r2SCAN+rVV10//rev-vdW-DF2 run on fragmentation of adsorbed SiClCH3 into CH3 and SiCl adspecies on Si-terminated TiSi2(111), Strukturbericht C54 (remark: not checked against measurements) finished: reaction energy (each species adsorbed separately) = 0.47 eV
rev-vdW-DF2 run on the reaction MoBr2* → MoBr* + Br* on Mo(111) (remark: this method puts whole depositions too far uphill) finished: reaction energy (each species adsorbed separately) = -0.14 eV
rev-vdW-DF2 run on formation of cyclo[C(C)CHCHCHCH]* and O* from cyclo[C(CO)CHCHCHCH]* on the Rh(211) facet (remark: not checked against measurements) finished: reaction energy (each species adsorbed separately) = -0.15 eV
HSE06-D3(BJ)//r2SCAN+rVV10 run on Si(100)-(2×1), with one H on each dimer atom, reaction GeCl4 → GeCl3* + Cl*, 1.18 nm² cell (remark: not checked against measurements) finished: reaction energy (from the separated reactants to the adsorbed products) = -1.07 eV
optB88-vdW//r2SCAN+rVV10 run on clean (0001) facet of Ru, reaction Hf(NMe2)4 → Hf(NMe2)3* + NMe2* (Hf(NMe2)4 = tetrakis(dimethylamido)hafnium) at a full inhibitor layer of hexafluoroacetylacetone (enol) (bound by Hhfac → C5HO2F6* + ½ H2; 2.5 per nm²), supercell area of 1.57 nm² (remark: not checked against measurements; the inhibitors move aside, over an unknown barrier) finished: reaction energy (from the separated reactants to the adsorbed products) = -0.12 eV
r2SCAN+rVV10 run on bare TiN(100), reaction WF6 → WF6* (between the inhibitors) at a full inhibitor layer of acetylacetone (enol) (bound by Hacac → C5H7O2* + ½ H2; 3.4 per nm²), less one molecule per cell,, 1.78 nm² cell (remark: not checked against measurements) finished: reaction energy (from the separated reactants to the adsorbed products) = -2.73 eV
r2SCAN+rVV10//rev-vdW-DF2 run on surface reaction MoNI(ads) → MoN(ads) + I(ads) on the Mo/N-terminated (001) plane of β-Mo2N (remark: this method puts whole depositions too far uphill) finished: reaction energy (each species adsorbed separately) = 0.21 eV
r2SCAN+rVV10//rev-vdW-DF2 run on the reaction SiCl2F* → SiCl2* + F* on Si-terminated tetragonal MoSi2(112) (remark: not checked against measurements) finished: reaction energy (each species adsorbed separately) = -0.22 eV
r2SCAN+rVV10 run on F-terminated m-HfO2(-111) (18.3 F nm⁻²), etch step *HfF5 + *O + HF(g) + H2O(g) → *HfF5-F + *O-H + H2O(g) (HF splitting its H-F bond over HfF5 and O, with H2O as the proton's relay), cell area 1.31 nm² (remark: not checked against measurements; other bonds change too; the product isn't quite the equation's; the surface is metastable, as it has a lower form) finished: reaction energy (from the separated reactants to the separated products) = 0.06 eV, reaction energy (from the separated reactants to the adsorbed products, before desorption) = -0.83 eV, desorption energy of the gaseous product = 0.90 eV
rev-vdW-DF2 run on cleavage of adsorbed Ta(CH3O)2N into adsorbed Ta(CH3O)2 and one N adatom on the N-terminated (10-11) face of epsilon-TaN (remark: this method puts whole depositions too far uphill) finished: reaction energy (each species adsorbed separately) = 1.08 eV
r2SCAN+rVV10//rev-vdW-DF2 run on reaction Rh(C2H4)2(Cp)* + H* → Rh(C2H4)2* + CpH* on Al/Rh-terminated RhAl(110) (remark: this method puts whole depositions too far uphill) finished: reaction energy (each species adsorbed separately) = -1.70 eV
optB88-vdW//rev-vdW-DF2 run on the reaction N(CH3)2* → CH3NCH2* + H* on Ir(111) (remark: not checked against measurements) finished: reaction energy (each species adsorbed separately) = -0.48 eV
ωB97M-V//r2SCAN+rVV10 run on a-SiO2 surface, OH coverage 4.1 nm⁻², reaction O-H* + O-Zr(C5H5)(NMe2)2* → (O)2Zr(C5H5)(NMe2)* + HNMe2 (later ligand exchange; following O-H* + ZrCp(NMe2)3 → O-Zr(C5H5)(NMe2)2* + HNMe2; the grafted Zr is bonded to one O of the surface), surface supercell of 1.45 nm² (remark: not checked against measurements; one patch of a glass that a learned potential made) finished: reaction energy (to the separated products) = 0.05 eV, reaction energy (to the adsorbed products, before desorption) = -0.59 eV, desorption energy of the gaseous product = 0.64 eV
RPBE//r2SCAN+rVV10 run on bare W(110), reaction B2H6 → H* + B2H5* (dissociative adsorption), 1.13 nm² cell (remark: not checked against measurements; other bonds change too) finished: reaction energy (from the separated reactants to the product) = -1.35 eV
optB88-vdW//rev-vdW-DF2 run on the reaction ring-C6* → chain-C6* on Si-terminated PtSi(011) (axes b < a < c), chain-C6: a chain of bare carbon atoms, ring-C6: a ring of bare carbon atoms (remark: not checked against measurements) finished: reaction energy (each species adsorbed separately) = -1.18 eV
r2SCAN+rVV10//rev-vdW-DF2 run on reaction Ru(EtCp)* → Ru(cyclo[C(CHCH3)CHCHCHCH])* + H* on Ru/Si-terminated CsCl-type RuSi(110) (remark: this method puts whole depositions too far uphill) finished: reaction energy (each species adsorbed separately) = 0.53 eV